Formula	System	Theory	Remark	Result
TiN(111) with θ(O) = 1 at the next N sites and θ(H) = 1/3 on top of the O	H2 adsorbed on a full inhibitor layer of trimethoxy(propyl)silane (bound by Si(nPr)(OMe)3 + H* → SiC5H13O2* + CH4O; 1.8 per nm²), 1.62 nm² periodic slab model	transition-state theory on r2SCAN+rVV10	this method missed its lab check on layers' densities and losses	Arrhenius parameter Ea of molecular desorption at 250 °C 0.03 eV; log10 of the desorption prefactor of the molecularly adsorbed species in s⁻¹ at 250 °C 13.0; log10 of the molecular desorption rate constant in s⁻¹ at 150 °C 12.6; log10 of the molecular desorption rate constant in s⁻¹ at 250 °C 12.7; log10 of the molecular desorption rate constant in s⁻¹ at 350 °C 12.7; log10 of the molecular desorption rate constant in s⁻¹ at 450 °C 12.7
amorphous HfO2 with 6.7 OH per nm²	tris(cyclopentadienyl)lanthanum adsorbed on a full inhibitor layer of (dimethylamino)trimethylsilane (bound by SiMe3(NMe2) + H* → SiC3H9* + C2H7N; 2.5 per nm²), less one molecule per cell,, 1.19 nm² cell	rev-vdW-DF2//r2SCAN+rVV10	not checked against measurements; one patch of a glass that a learned potential made	adsorption energy for molecular (undissociated) adsorption, negative if favorable -1.09 eV